Computed values

Ga3AlP4 [P-43m], interstitial Fe, an ordered alloy
functional: r2SCAN meta-GGA
d<sub>NN</sub>(Fe–P) at q = +2: 2.37 Å
d<sub>NN</sub>(Fe–P) at q = +1: 2.37 Å
d<sub>NN</sub>(Fe–Ga) at q = 0: 2.43 Å